Simulation summary

## a-In–Ga–Zn–O with cation ratio In:Ga:Zn = 1:2:1, 18 Zn atoms, melt-quench model no. 7, without defects
r2SCAN results
remark: such values missed their lab check; a learned potential made the glass
average absolute nuclear quadrupole coupling constant C_Q of ⁶⁷Zn across all sites: 21.7 MHz
average absolute nuclear quadrupole coupling constant (C_Q) of ⁶⁷Zn for the 15 sites with 4-fold oxygen coordination: 21.7 MHz